Simulation summary

Task: estimate the r2SCAN result for V4Mo3 (R-3, rhombohedral).
Answer: density 8.20 g/cm³, energy above competing phases 19 meV/atom, cohesive energy 5.19 eV/atom and states at Fermi level 0.91 per eV per atom

Task: estimate the r2SCAN result for alpha-RuP4 (P21/c).
Answer: bulk modulus 157 GPa

Task: estimate the r2SCAN result for Ta3W2B12 (Immm, orthorhombic).
Answer: formation energy -0.50 eV per atom

Q: What does r2SCAN's bands fitted to HSE06's (with spin-orbit coupling) give for Mg4HgCd2ZnSb16 (P1, triclinic)?
A: The band gap of the bands used, in HSE06 with spin-orbit coupling is 0.74 eV.

Q: What does AMSET, without screening, in r2SCAN with spin-orbit coupling give for Na2AuSb (Cmcm) (temperature: 600, carriers: electrons, doping: 19)?
A: The mobility of electrons at 600 K by AMSET is 82 cm²/(V s), the Seebeck coefficient with 10¹⁹ electrons per cm³ at 600 K by AMSET is -290 μV/K and the peak power factor with electrons at 600 K by AMSET is 19.0 μW/(cm K²).

Task: estimate the r2SCAN result for NaLaAl4Si4 (P2/m, monoclinic).
Answer: volume 21.6 Å³ per atom

Task: estimate the harmonic phonons in HSE06 (as a correction to r2SCAN's) result for dilithium peroxide (Li2O2) (Pnnm, orthorhombic) (element: Li).
Answer: root-mean-square displacement of Li along one axis at 0 K by HSE06 0.0825 Å and root-mean-square displacement of Li along one axis at 298 K by HSE06 0.114 Å

Task: estimate the DD-r2SCANH with spin-orbit coupling result for KAsS2 (C2/c, monoclinic).
Answer: theoretical band gap 3.01 eV